A Br atom (no bond to the surface; accepting 3 H bonds from O) of reacted HBr (split into Br (with no bond to the surface) and H (on O)) on hydroxylated MgO(111) surface with 13.1 bridging OH groups per nm² (coverage 1.09 per nm²) was studied in r2SCAN ΔSCF on r2SCAN+rVV10 geometries (remark: not checked against measurements; other products may be lower), where its Br 3d5/2 XPS chemical shift referenced to the Br atom bonded to H in the free HBr molecule equals -6.59 eV, its ΔBE_initial(Br 3d5/2) vs. Br bonded to H in HBr(g) equals -4.72 eV and its final-state term of ΔBE(Br 3d5/2) vs. gas-phase HBr (reference Br bonded to H) equals -1.87 eV.
An aluminum–yttrium defect pair (Al_{Hf}–Y_{Hf}) in orthorhombic hafnia (space group Pca21) (charge -1, spin 1/2, about C1 symmetry, nucleus: Hf with 7 O at 2.06 to 2.30 Å, 3.58 Å from the atom with the most spin) was studied in DD-PBE0 on HSE06 geometries (remark: this charge is never the stable one; the electron may be partly the host's own), where its spin-up minus spin-down electron count in the atom's Voronoi cell equals -0.001 electrons.
Within r2SCAN, Sn on Zn's site in zinc-blende ZnSe (space group F-43m) (charge +2) is found to have a mean Bader charge on 4 Se atoms at 2.6 Å from the defect centre of -0.72 e and a mean Bader charge on 11 Zn atoms at 4.1 Å from the defect centre of 0.80 e.
The reaction La-O + HBr → La-Br + H-O of one molecule with one La-O bond in amorphous La2O3 (at one 2.36 Å bond picked for a low product, with the attacked La bonded to 6 O, and the leaving O to 3 La at angles of 105° and 114° to the bond, in the product) was studied in r2SCAN+rVV10 (remark: a learned potential made the glass; other bonds change too; the molecule falls apart with no barrier; the attacked bond doesn't fully break), where its Bader atomic charge Q of the attacked lanthanum centre equals 2.07 e, its partial charge (Bader) on the leaving O equals -1.40 e, its net Bader charge on the reacting molecule's Br equals -0.78 e and its q_Bader(transferred H) equals 0.60 e.
An O atom (bonded to 2 In and 1 Ga; 2.45 Å from the defect) (the higher in coupling of 2 such) at interstitial H (charge -1; as H on metal; nearest metals Ga at 1.6 Å, In at 2.1 Å, Ga at 3.0 Å, Ga at 3.1 Å and Ga at 3.4 Å) in a-InGaO (In:Ga = 2:1) was studied in LAK on r2SCAN geometries (remark: such values missed their lab check; a learned potential made the glass; usually not the lowest form at this charge), where its ¹⁷O quadrupolar coupling constant C_Q equals 5.10 MHz.
A cadmium–phosphorus defect pair (Cd_{Ga}–P_{N}) in gallium(III) nitride (charge 0, spin 1/2, about Cs symmetry, nucleus: Ga with 4 N at 1.92 to 1.96 Å, 5.04 Å from the atom with the most spin, mean of 2 alike) was studied in DD-PBE0 on HSE06 geometries (remark: rough, as it's sensitive to the k-mesh; the isotropic part lacks core polarization), where its isotropic hf interaction constant a of ⁶⁹Ga equals -10.5 MHz and its ⁶⁹Ga anisotropic hyperfine parameter b (A∥ = a + 2b) equals 1.86 MHz.
O interstitial defect in a low-density amorphous InGaZnO4 network (5.53 g cm⁻³) (at a site where it rests at charge 0 as a peroxide ion, with O bonded to Zn at 2.06 Å, Ga at 2.28 Å, In at 2.38 Å, and O bonded to Zn at 2.01 Å, In at 2.19 Å, Fermi level at the conduction band minimum, against ½O2) was studied in HSE06 (remark: a learned potential made the glass; not checked against measurements, and a related check on crystals missed; one site in one model), where its formation energy in charge state 0 equals 0.78 eV and its formation energy in charge state -2 equals -0.96 eV.
the gas-phase dissociative electron attachment e⁻ + MoCpF2 → MoF2 + Cp⁻ was studied in CCSD(T)//ωB97X-D3(BJ) (remark: not checked against measurements; a ground state's spin is unsure), where its thermochemical threshold E_th(0 K) equals 1.86 eV.
Within r2SCAN+rVV10, the reaction O-H* + Zr(MeCp)2Me(OMe) → O-Zr(MeCp)2Me* + MeOH (first ligand exchange) on hydroxylated monoclinic ZrO2(-111), with 4.5 bridging OH per nm² (1.33 nm² cell) (remark: not checked against measurements; includes a rearrangement of the surface) is found to have an energy of adsorption of the unreacted species (exothermic taken as negative) of -1.80 eV.
Within r2SCAN, an In atom (with a share of the trapped electrons; neighbours O at 2.25, 2.30, 2.35 and 2.44 Å; nearest metal Zn at 3.21 Å; 2.29 Å from the defect) at an O vacancy (charge 0; the missing O was bonded to 1 In, 1 Ga and 1 Zn; nearest metals In at 2.3 Å, Zn at 2.3 Å, Ga at 2.6 Å, Ga at 2.6 Å and Zn at 3.2 Å) in amorphous oxide with a metal composition of In:Ga:Zn = 1:4:1 (remark: not checked against measurements; a learned potential made the glass; it may ionize in a larger cell; includes a lasting rearrangement of the glass; with the core hole its sign may differ) is found to have an initial-state In 1s core-level binding energy shift relative to the In average in the defect-free film of -0.16 eV and an initial-state In 1s core-level binding energy shift relative to the same atom in the defect-free structure of -0.45 eV.
Within G0W0@ωB97X-D3(BJ)//ωB97X-D3(BJ), gaseous Ti(MeCp)H3 (name: trihydrido(methylcyclopentadienyl)titanium) (remark: not checked against measurements) is found to have a negative of the energy of occupied level 7 relative to vacuum, counted from the highest, degenerate levels grouped of 14.0 eV, a negative of the energy of occupied level 8 relative to vacuum, counted from the highest, degenerate levels grouped of 14.3 eV, a negative of the energy of occupied level 9 relative to vacuum, counted from the highest, degenerate levels grouped of 15.0 eV, a negative of the energy of occupied level 10 relative to vacuum, counted from the highest, degenerate levels grouped of 15.1 eV, a negative of the energy of occupied level 11 relative to vacuum, counted from the highest, degenerate levels grouped of 17.3 eV and a negative of the energy of occupied level 12 relative to vacuum, counted from the highest, degenerate levels grouped of 18.2 eV.
Within HSE06 on r2SCAN geometries, an O atom (bonded to 2 In and 1 Ga at 1.87 to 2.16 Å) in amorphous oxide with a metal composition of In:Ga:Zn = 5:1:3 (defect-free, quenched sample 6) (remark: such values missed their lab check; a learned potential made the glass) is found to have a ¹⁷O quadrupolar coupling constant C_Q of 5.73 MHz.
B on Si's site with added H near the interface of nitrided SiO2 on 4H-SiC(11-20) (1.9 Å into the 4H-SiC from interface 1) was studied in HSE06 (remark: one site in one model; its depth differs with its charge), where its net spin moment of the cell at charge -2 equals 0.00 μB.
TiCpCl3 adsorbed on Al-terminated Al3Ti(110) precovered with 17.1 H per nm² (1.4 nm² cell) was studied in rev-vdW-DF2 (remark: the layer rearranges into a higher form than its reference, and a lower one may exist; the search may have missed a lower arrangement of the layer), where its net Bader charge of the adsorbate equals -1.10 e, its work function change upon adsorption, ΔΦ equals -0.23 eV and its highest harmonic wavenumber of the adsorbate equals 3164 cm^-1.
An O atom (bonded to 4 Zn; 3.19 Å from the defect) at an O vacancy with one H 2.2 Å away (charge -1; as H on metal; the missing O was bonded to 4 Zn; the metals nearest to the vacant site are Zn at 1.6 Å, Zn at 1.6 Å, Zn at 1.9 Å, Zn at 2.3 Å and Zn at 3.4 Å) in a-InZnO (In:Zn = 1:5) was studied in LAK on r2SCAN geometries (remark: such values missed their lab check; a learned potential made the glass; it may ionize in a larger cell; metals trap two of the electrons, and in HSE06 such forms are almost never as stable as charge +1), where its ¹⁷O quadrupolar coupling constant C_Q equals 1.53 MHz.
Within RPBE//r2SCAN+rVV10, the etch step (*NH)SiF(CH3)2 + HCl(g) → *NH2 + SiClF(CH3)2(g) (HCl breaking the last Si-N back bond) on low-cristobalite SiO2(101) carrying 4.9 single silanol (≡Si–OH) sites per nm² (1.63 nm² cell) (remark: r2SCAN+rVV10 missed its lab check on barriers; a higher saddle may lie on the way; the saddle covers only a later part of the step; the saddle covers only part of the step) is found to have an E_a,rev (from adsorbed products) of 0.89 eV.
A Hf atom (bonded to 6 O at 1.91 to 2.25 Å and 1 Cl at 2.42 Å; bonded to the added Cl; 3.0 Å into the orthorhombic Hf0.5Zr0.5O2 from the electrode's outer plane that the polarization points towards) at Cl on O's site (1.5 Å into the orthorhombic Hf0.5Zr0.5O2 from the electrode's outer plane that the polarization points towards) in a stack of orthorhombic Hf0.5Zr0.5O2 sandwiched between two TiN(111) electrodes with 5.6 extra O/nm² was studied in PBEsol ΔSCF on r2SCAN geometries (remark: atoms' shifts narrowly missed their lab check; one small model of the interface; the oxide has a head-to-head domain wall; without the defect, a final state screened by an electron from the metal, up to 1 eV under the poorly screened one; a final state screened by an electron from the metal, up to 1 eV under the poorly screened one; the frozen core made Hf's shifts 21% too large in test molecules), where its Hf 4f core-level shift (CLS) referenced to the same atom in the defect-free cell equals -0.11 eV, its Hf 4f initial-state shift referenced to the same atom without the defect equals 0.12 eV and its final-state term of ΔE_B(Hf 4f) relative to the same atom in the defect-free model equals -0.23 eV.
the aqueous cleavage of the Si-Si bond of SiH2-SiH2 in the ring SiH2(SiH2)4 (a cluster model of amorphous silicon) by HF (3 further explicit waters, etchant at 1 mol/L, direct path with no adduct) was studied in ωB97M-V/C-PCM//B3LYP-D4 (remark: this method missed its lab check), where its Gibbs free energy of the reactant complex relative to the separated reactants at 25 °C equals 30.2 kJ mol⁻¹, its transition-state free energy relative to infinitely separated reactants at 25 °C (Si–F bond forms as Si–Si bond breaks, with 4 H transfers) equals 115.5 kJ mol⁻¹ and its Gibbs energy ΔG of the post-reactive complex relative to the reactants at infinite separation (25 °C) equals -57.4 kJ mol⁻¹.
Within r2SCAN+rVV10, the band of the antisymmetric C-H stretch of CH2 bonded to C and three Ru (one mode per cell) at the reacting site before the step Et* → CH2=CH2* + H* (earlier: Et is adsorbed alone) on clean Ru(0001) (1.0 nm² cell) (remark: such values missed their lab check in r2SCAN+rVV10) is found to have a harmonic vibrational frequency of 2424 cm^-1 and a harmonic frequency of the deuterated isotopologue (D replacing H) of 1789 cm^-1.
Within LAK on r2SCAN geometries, an O atom (bonded to 1 In, 2 Ga and 1 Zn; to 1 In, 1 Ga and 1 Zn without the defect; 3.70 Å from the defect) at an O vacancy holding one H (charge -1; as H on metal; the missing O was bonded to 2 Ga and 2 Zn; nearest metals Ga at 1.8 Å, Zn at 2.2 Å, Ga at 2.4 Å, Zn at 3.3 Å and Ga at 3.6 Å) in amorphous oxide with a metal composition of In:Ga:Zn = 1:3:2 (remark: such values missed their lab check; a learned potential made the glass; metals trap two of the electrons, and in HSE06 such forms are almost never as stable as charge +1) is found to have a ¹⁷O quadrupolar coupling constant C_Q of 3.05 MHz.
an isolated Zn adatom on Mo(100) was studied in transition-state theory on r2SCAN+rVV10 with PBEsol's prefactor (remark: this method missed its lab check on barriers; the slab's magnetism may be an artefact), where its single-path hopping rate in the most favourable direction at 25 °C equals 0.48 s⁻¹, its single-path hopping rate in the most favourable direction at 100 °C equals 200 s⁻¹, its single-path hopping rate in the most favourable direction at 250 °C equals 190000 s⁻¹ and its single-path hopping rate in the most favourable direction at 400 °C equals 8.4e+06 s⁻¹.
The titanium vacancy in rutile titania (net spin 1 μB at charge -1 and 0 μB at charge -2, in a metastable form at charge -2) was studied in DD-r2SCAN (remark: one charge is never the lowest (negative U); depends on the cell's size; the host also self-traps holes; such barriers missed their lab check, and real ones can be far lower), where its hole capture barrier from Marcus theory (initial charge state -2) equals 0.01 eV.
An O atom (bonded to 2 In and 2 Zn; 2.98 Å from the defect) at interstitial H (charge -1; as H on metal; nearest metals In at 1.8 Å, In at 1.9 Å, Zn at 2.9 Å, Zn at 3.0 Å and Zn at 3.2 Å) in a-InZnO (In:Zn = 1:1) was studied in LAK on r2SCAN geometries (remark: such values missed their lab check; a learned potential made the glass; usually not the lowest form at this charge), where its ¹⁷O quadrupolar coupling constant C_Q equals 3.33 MHz.
The reaction Ti(NMe2)4 → Ti(NMe2)3* + NMe2* (dissociative adsorption) on clean Cu(110) (1.08 nm² cell) was studied in rev-vdW-DF2//r2SCAN+rVV10 (remark: not checked against measurements), where its precursor-state adsorption energy before reaction (negative = bound) equals -1.57 eV, its energy change on going from the separated reactants to the product equals -1.43 eV and its best-site reaction energy, separated reactants to product (best of the sites found) equals -1.93 eV.